Computed values

When GaSrF5 (C2/c) is calculated with DFT-r2SCAN, the bulk modulus B0 is 71 GPa. When C8H20Br4N2Pb (P2_1/c) is calculated with r2SCAN+rVV10, the V/N is 11.8 Å^3/atom.